r2SCAN with HSE06 band edges run on tetragonal perovskite BaTiO3, Ta replacing Ba (Ta(Ba)), at the defect's most favorable μ limit (remark: further charges may be stable; By its imaginary polar vibration the perfect crystal would distort at 0 K, and these numbers are for the undistorted form) finished: defect formation energy at the valence band maximum (q = +3) = -6.39 eV